| Compound | Symmetry | Case | Theory | Remark | Result |
|---|---|---|---|---|---|
| ordered Ga0.125Al0.875N | No. 8 | Au-on-Ga substitution, ordered alloy | DD-RSH-CAM | - | distance between Au and its nearest neighbor N in the -1 charge state 2.16 angstrom; gold displacement from the lattice site in the -1 charge state 0.12 angstrom; distance between Au and its nearest neighbor N in the -2 charge state 2.21 angstrom; gold displacement from the lattice site in the -2 charge state 0.19 angstrom |
| P63mc GaN containing 2.7×10²¹ cm⁻³ of Hg_Ga substitutional defects (6.25% of Ga sites) | - | neutral dopants in a periodic supercell, undoped r2SCAN lattice parameters, without SOC | DFT-r2SCAN | not checked against measurements; one dopant per cell can't show mixed charge states | number of itinerant carriers in the host bands per dopant 0.00 |
| alpha-quartz GeO2 | No. 152 | Al-on-Ge substitution paired with a N-on-O substitution, spin-1/2 center with charge +1 and roughly C1 symmetry | PBEsol on HSE06 geometries | - | net spin magnetization summed over all Al sites 0.00 electrons; net spin magnetization summed over all Ge sites 0.02 electrons; net spin magnetization summed over all N sites 0.61 electrons; net spin magnetization summed over all O sites 0.37 electrons |
| interstitial O near the interface of SiO2 with GaN of either polarity | - | 0.2 Å into the GaN from interface 1, the Ga face, (0001), of GaN against SiO2, bonded to 2 Ga + 1 N at charge +2, bonded to 3 Ga at charge -2 | DFT-HSE06 | one site in one model; a metastable level; this method missed its lab check | E(-1/-2) − EV, with EV of amorphous SiO2 3.12 eV; energy from the -1/-2 transition level up to the amorphous SiO2 CBM 4.35 eV |
| Ru(10-10) with adsorbed SiH2Cl2 and no other surface species or termination layer | - | 1.09 intact molecules per nm² | vdW-DF2 | at best metastable, as a reacted form is lower in r2SCAN+rVV10 | shortest bond from adsorbate Cl to surface Ru 2.86 angstrom |
| C-type Y2O3 | - | Sb-on-Y substitution, yttrium site having 6 oxygen neighbours, mean distance 2.28 Å, excess of spin-up over spin-down worth 0 μB at charge 0 and 1 μB at charge -1, charge 0 relaxed to a metastable form | DFT-HSE06 | one charge is never the lowest (negative U); one vibration describes it poorly; the host also self-traps holes; such values missed their lab check | photoluminescence linewidth at 0 K for recombination of a valence-band hole with the defect in charge state -1 0.47 eV |
| clean m-HfO2(-111) | - | F atom (bonded to C; F-C 1.37 Å) of intact adsorbed hexafluorobutadiene, coverage = 0.76/nm2 | PBEsol ΔSCF on r²SCAN+rVV10 geometries | not checked against measurements; at best metastable, as a reacted form is lower | F 1s XPS peak shift on the binding-energy scale (zero at F bonded to C in gas-phase C4F6, with its heavy neighbor 1.31 Å away) -3.34 eV |
| ZrO2, polar orthorhombic phase (Pca21) | - | in-plane lattice fixed to the polar phase's (011) plane at -2% biaxial strain, most stable orientation of this phase | DFT (LDA) | not checked against measurements | pseudocubic lattice parameter, shortest axis 5.023 angstrom; bpc (apc ≤ bpc ≤ cpc) 5.025 angstrom; longest cell edge in the pseudocubic setting 5.109 angstrom |
| adsorbed CCCHCHCO on Rh(100) | - | - | optB88-vdW//rev-vdW-DF2 | the same calculation in rev-vdW-DF2 missed its lab check | ΔE_form with CH4, H2O and H2 gases as the energy reference 5.09 eV |
| interstitial Mo in amorphous As2Se3 | - | mean over the most stable site of each cell | DD-PBE0 on r²SCAN geometries | not checked against measurements; a learned potential made the glass; the guest binds to a flaw of the glass in some cells | (1+/2+) thermodynamic transition level above the valence band edge 0.58 eV; (0/1+) thermodynamic transition level above the valence band edge 0.98 eV |
| EtCOOH adsorbed on Si(111), with one H on each top Si atom | - | coverage 0.87 per nm², intact | r²SCAN+rVV10 | - | deformation energy of the substrate 0.01 eV; energy cost of distorting the adsorbate from its free geometry to its adsorbed geometry 0.00 eV; interaction term of the adsorption energy, with adsorbate and surface in their deformed geometries -0.28 eV; dispersion component of the adsorption energy from the nonlocal correlation functional -0.19 eV |
| transition state 2 of the aqueous Si(OH)3-NHSiH3 + HF reaction (Si-N cleavage, silicon nitride cluster model) | - | no further explicit waters, etchant at 1 mol/L, associative path; at this point: Si-N breaks | B3LYP-D4/C-PCM | - | length of the Si–N bond to the leaving group 2.730 angstrom; imaginary frequency magnitude 130 cm^-1 |
| Cl diffusion along the coherent interface of Rh(111) with Ru(0001) | - | matched at 1:1 surface cells, rotated by 0°, Ru strained by -0.6% and -0.6% | DFT-PBEsol | the same calculation in r2SCAN missed its lab check; an idealized interface | segregation energy, E_seg, with respect to the most stable bulk site in Rh (negative for attraction) -0.10 eV |
| amorphous In-Ga-Zn oxide (In:Ga:Zn = 4:1:1) | - | O atom (of a hydroxyl; neighbours In at 2.11 Å (which has 6 O), In at 2.29 Å (6 O), In at 2.38 Å (6 O); H at 0.980 Å; 0.98 Å from the defect) at interstitial H (charge +1; as a hydroxyl; nearest metals In at 2.4 Å, In at 2.6 Å, In at 2.7 Å, Ga at 2.8 Å and Ga at 2.8 Å), 1 eV broadening, energy scale calibrated to ZnO's measured peak | r²SCAN with a full core hole | such values missed their lab check; a learned potential made the glass; includes a lasting rearrangement of the glass | O K-edge absorption onset at a cross section of 0.25 Mb 533.32 eV; O K-edge absorption centroid position in the 528–548 eV window 539.43 eV; location of the 1st of 2 maxima in the O K-edge absorption cross-section 535.2 eV; O K-edge absorption peak energy (2nd of 2 peaks) 539.5 eV |
| amorphous In-Ga oxide (In:Ga = 1:1) | - | O atom (bonded to 2 In and 1 Ga; 2.54 Å from the defect) at an O vacancy with one H 3.2 Å away (charge -1; as H on metal; the missing O was bonded to 1 In and 2 Ga; the metals nearest to the vacant site are In at 1.7 Å, Ga at 1.7 Å, Ga at 2.2 Å, Ga at 2.6 Å and Ga at 3.5 Å) | HSE06 on r²SCAN geometries | such values missed their lab check; a learned potential made the glass; metals trap two of the electrons, and in HSE06 such forms are almost never as stable as charge +1; includes a lasting rearrangement of the glass | ¹⁷O C_Q 6.31 MHz |
| additional F atom in a-Ir45Ta55 | - | in one cell, at the highest saddle of the easiest endless path, with nearby atoms Ta 2.06, Ta 2.07, Ta 2.10, Ta 2.43 Å away | DFT-r2SCAN | a learned potential made the glass | lowest of three F normal-mode frequencies (imaginary), host fixed 47 cm^-1; F local vibrational mode (LVM) frequency (middle of three, fixed host) 473 cm^-1; ω_max of the three F vibrational modes in the frozen-host approximation 519 cm^-1 |